Simulation summary

When the gas-phase dissociative electron attachment e⁻ + La(OMe)2 → La(OMe) + OCH3⁻ is calculated with PBE0-D3(BJ)//ωB97X-D3(BJ) (remark: not checked against measurements), the thermochemical threshold E_th(0 K) is 3.16 eV. We ran ωB97M-V//ωB97X-D3(BJ) on the gas-phase dissociative ionization e⁻ + BCl3(py) → BCl2(py) + Cl⁺ + 2 e⁻ (py: pyridine) (remark: not checked against measurements) and found that its thermochemical threshold E_th(0 K) is 16.71 eV.